ScInTeO6 (P321) by HSE06 → calculated band gap 4.8 eV